optB88-vdW run on CuCo [#123] (remark: doubtful: it includes the strain energy of another functional's geometry) finished: energy of mixing from Cu and Co in the Fm-3m structure = 163.8 meV/atom